Simulation summary

| crystal | symmetry | case | theory | result |
|---|---|---|---|---|
| V2Mo2O11 | P-1 | - | r2SCAN+U | theoretical density 3.87 g/cc; E_compound − E_competing phases 23 meV per atom |
| BiN | R3m | - | DFT (r2SCAN) | calculated smallest direct gap 0.27 eV |
| calcium thorium phosphide (CaTh4P5) | I4/m | - | DFT (r2SCAN) | theoretical density 7.39 g/cc; E_compound − E_competing phases 7 meV per atom; E_coh 5.98 eV per atom; density of states at the Fermi level 0.42 per eV per atom |
| SiPF7 | P1 | - | r2SCAN+rVV10 | formation energy from the elements -3.0 eV per atom |
| Th3P4-type Th3As4 | - | carriers: holes | PBEsol, with HSE06's band energies | hole mobility along the highest-mobility axis (full matrix elements) 140 cm2/V·s; p-type weighted mobility μp(md*/m0)^(3/2) 250 cm2/V·s; momentum relaxation time τm for holes 39 fs; magnitude of the thermoelectric power α for hole doping of 10¹⁸ cm⁻³ within that model 480 μV/K; acoustic scattering fraction of the p-type resistivity ρac/ρ (nearest 5%) 5 %; m*_DOS,h (HSE06 bands) 1.47 m0 |
| Hf-Zr-Ir compound Hf2Zr3Ir3 | P63/mcm | - | linear response in r2SCAN | r2SCAN electron-phonon coupling strength 0.83 |
| Lu-Au-Bi compound Lu3Au3Bi4 | I-43d | - | hybrid DFT (HSE06) | calculated smallest direct gap 0.82 eV; calculated SOC-corrected band gap 0.37 eV |
| YAsSe | Pnma | - | DFT (r2SCAN) | average volume per atom 22 Å³ per atom |
| sodium scandium sulfide (NaSc2S3) | P-3m1 | (01-13)-oriented surface | r2SCAN+rVV10 | WF 2.8 eV |
| Ca-Cu-Ga compound CaCu2Ga | Pna21 | (310)-oriented surface | DFT (r2SCAN) | surface energy σ 1.1 J/m^2 |
| PbGeO4 | I41/a | - | DFT (r2SCAN) | bulk modulus B0 155 GPa |
| V-W-Mo compound VWMo | P3m1 | - | revTPSS | theoretical density 12.45 g/cc; density of states at the Fermi level 0.50 per eV per atom |
| Cu3Se4 | Amm2 | - | r2SCAN+rVV10 | plasma frequency anisotropy ωp,mid/ωp,max along the principal axes 0.45; solar-weighted absorptance of a planar surface 62 %; light transmittance τv of a layer of thickness 10 nm under daylight illumination 40 %; −Re(ε)/Im(ε) at a wavelength of 633 nm 0.00; reflectance (633 nm) 37 %; difference in %R between polarizations (λ = 633 nm) 31 points |
| NaSbTeO6 | Pnn2 | - | hybrid DFT (HSE06) | calculated smallest direct gap 3.51 eV |
| spinel Ga2ZnO4 | - | temperature: 300, bands: hse06, carriers: electrons, doping: 19 | perturbation theory (r2SCAN) | clamped-ion permittivity ε∞ used for AMSET transport calculations 3.8 |
| ordered SrSn0.5Ge0.5O3 | I4/m | - | hybrid DFT (HSE06) | formation energy from the elements -2.3 eV per atom |